DFT results

[r²SCAN+rVV10 on r²SCAN geometries] SiO2 α-cristobalite (101) surface with 4.9 Si–H/nm², one impact of a neutral 25 eV Ar atom, incident along the normal, aimed at a point 0.1 Å from the highest Si atom, on a line that passes 0.68 Å from H 1.3 Å above the top and 0.10 Å from Si at the top, slab at 0 K, at the moment of the greatest force on the projectile (remark: not checked against measurements; one trajectory, not a mean): potential energy referenced to the undisturbed surface and a distant projectile = 13.39 eV